Within transition-state theory on r2SCAN+rVV10, the reaction O-H* + RuCpEt(CO)2 → O-RuEt(CO)2* + CpH (RuCpEt(CO)2 = dicarbonyl(cyclopentadienyl)(ethyl)ruthenium) on a-Al2O3 slab with 7.2 surface OH per nm² (1.11 nm² cell, gas at 10 Pa) (remark: this method missed its lab check on sticking probabilities; a higher saddle may lie on the way; one patch of a glass that a learned potential made; the slab has a lower form) is found to have a log10(k_rev/s⁻¹) at 250 °C of 8.4 and a lg of the reactive collision probability at the surface at 250 °C of -8.4.

The reaction Hf(NEtMe)4 → C12H31HfN4* + H* (by C-H scission; Hf(NEtMe)4 = tetrakis(ethylmethylamido)hafnium) at a full inhibitor layer of acetic acid (bound by AcOH → C2H3O2* + ½ H2; 6.7 per nm²) on bare (111) face of copper (1.48 nm² cell, gas at 10 Pa) was studied in transition-state theory on rev-vdW-DF2//r2SCAN+rVV10 (remark: not checked against measurements; a product has no bond to the surface, and might desorb; the inhibitors move aside, over an unknown barrier; with estimated vibrations), where its log10(k_rev/s⁻¹) at 250 °C equals 4.4.

Within transition-state theory on r2SCAN+rVV10, the reaction Ta(NMe2)5 → Ta(NMe2)4* + NMe2* (Ta(NMe2)5 = pentakis(dimethylamido)tantalum) at a full inhibitor layer of butanethiol (bound by BuSH → C4H9* + S* + ½ H2; 2.7 per nm²) on bare (110) face of tungsten (1.48 nm² cell, gas at 10 Pa) (remark: not checked against measurements; a product has no bond to the surface, and might desorb; an unconfirmed saddle; the inhibitors move aside, over an unknown barrier; with estimated vibrations) is found to have a log10(k_rev/s⁻¹) at 250 °C of 1.7.

The reaction WF6 → WF5* + F* at a full inhibitor layer of acetylacetone (enol) (bound by Hacac → C5H7O2* + ½ H2; 3.4 per nm²) on pristine TiN(100) (1.78 nm² cell, gas at 10 Pa) was studied in transition-state theory on optB88-vdW//r2SCAN+rVV10 (remark: not checked against measurements; a product has no bond to the surface, and might desorb; each molecule is taken to wait as the bound ion; its electronic state is in doubt; with estimated vibrations), where its log10(k_rev/s⁻¹) at 400 °C equals -0.6.

The reaction RuO4 → RuO3* + O* at a full inhibitor layer of butanal (bound by butanal → C4H7O* + ½ H2; 3.8 per nm²) on bare (0001) face of ruthenium (1.57 nm² cell, gas at 10 Pa) was studied in transition-state theory on r2SCAN+rVV10 (remark: not checked against measurements; from a constrained structure, not a true saddle; the inhibitors move aside, over an unknown barrier; the rate leaves out the wait in a deeper state, so may be far too fast; the top may be a constrained point on the way into the layer; with estimated vibrations), where its log10(k_rev/s⁻¹) at 250 °C equals -16.9 and its lg of the reactive collision probability at the surface at 250 °C equals 0.0.

The reaction Hf(MeCp)2Me(OMe) → Hf(MeCp)2(OMe)* + Me* (Hf(MeCp)2Me(OMe) = methoxo(methyl)bis(methylcyclopentadienyl)hafnium) on bare Mo(110) (1.12 nm² cell, gas at 10 Pa) was studied in transition-state theory on r2SCAN+rVV10 (remark: this method missed its lab check on sticking probabilities; with estimated vibrations), where its log10(k_rev/s⁻¹) at 250 °C equals -4.2 and its lg of the reactive collision probability at the surface at 250 °C equals 0.0.

Within transition-state theory on HSE06-D3(BJ)//r2SCAN+rVV10, the reaction [C6H6N]* + HfI4 → I* + [C6H6N]HfI3 at a full inhibitor layer of aniline (bound by aniline + OH* → C6H6N* + H2O; 4.2 per nm²), less one molecule per cell, on a-HfO2 slab with 6.7 surface OH per nm² (1.19 nm² cell, gas at 10 Pa) (remark: not checked against measurements; from a constrained structure, not a true saddle; in the adsorbed product the ligand only bridges to the surface; one patch of a glass that a learned potential made; the constraint may raise the top; with estimated vibrations) is found to have a log10(k_rev/s⁻¹) at 250 °C of 10.2.

Within transition-state theory on ωB97M-V//r2SCAN+rVV10, the reaction Mo(NtBu)2(NMe2)* + H2 → MoH(NtBu)2* + HNMe2 on amorphous Si3N4 with 4.3 NH2 and 4.3 NH per nm², carrying the product of N-H* + Mo(NtBu)2(NMe2)2 → N-Mo(NtBu)2(NMe2)* + HNMe2 (2.33 nm² cell, gas at 10 Pa) (remark: not checked against measurements; its edge-sharing tetrahedra may be unusually reactive; one patch of a glass that a learned potential made; the reference surface relaxed to a lower form; the slab has a lower form) is found to have a log10(k_rev/s⁻¹) at 250 °C of 1.6 and a lg of the reactive collision probability at the surface at 250 °C of -16.8.